Simulation summary

Q: What does r2SCAN give for CsIn(CO$_3$)$_2$ in R$\bar{3}$c, rhombohedral?
A: The magnetic moment per atom is 0.00 Bohr magnetons per atom.

Q: What does r2SCAN give for KP$_8$ in P1, triclinic?
A: The calculated VBM–CBM gap is 1.83 eV.

Q: What does r2SCAN give for BaPb$_2$F$_6$ in I4/mmm, tetragonal (remark: without LO-TO splitting)?
A: The highest phonon wavenumber at q = 0 (without LO–TO splitting) is 333 cm⁻¹.

Q: What does r2SCAN+rVV10 give for Tl$_2$IBr in R$\bar{3}$m, rhombohedral?
A: The formation enthalpy is -0.81 eV per atom.

Task: estimate the r2SCAN result for Li3Mg4Ge4 in P-43m.
Answer: formation enthalpy -0.06 eV per atom

Q: What does r2SCAN give for Cu$_2$PtGe in P4/mmm, tetragonal?
A: The magnetic moment per atom is 0.00 Bohr magnetons per atom.

Task: estimate the r2SCAN result for BiGaO$_3$ in P6$_3$, hexagonal.
Answer: crystal density 7.62 g/cm3 and atomisation energy per atom 4.29 eV per atom

Task: estimate the PBEsol, at 300 K with vibrations result for DyTl2In in P4/mmm.
Answer: V(300 K) from PBEsol including phonons 25.29 A^3/atom

Q: What does a calculation of effective masses (r2SCAN on HSE06's structure, without spin-orbit coupling) give for lithium zinc antimonide (LiZnSb) in F$\bar{4}$3m, cubic?
A: The avg. m$_h$* is 0.26 m0, the conduction-band density of states effective mass is 0.43 m0, the lightest principal electron mass is 0.22 m0, the electron effective mass in the heaviest direction is 0.22 m0, the energy separation to the next conduction band at the CBM is 1.53 eV and the DOS effective mass m$_d$* for holes is 0.98 m0.

Q: What does r2SCAN give for HfVInC in P$\bar{6}$m2, hexagonal?
A: The average volume per atom is 15.5 A^3/atom.

Q: What does r2SCAN, for the best-conducting or the mean polarisation give for LiCa$_2$Al$_3$ in R$\bar{3}$m, rhombohedral?
A: The energy of the first plasmon for the polarisation of highest conductivity or averaged over polarisations is 12.27 eV.

Task: estimate the PET-OMAD, Reuss's bound at 300 K, on a structure that the potential relaxed and DFT didn't result for Y$_5$Ge$_3$ in P6$_3$/mcm, hexagonal.
Answer: Reuss bulk modulus at 300 K from a machine-learning interatomic potential 66.5 GPa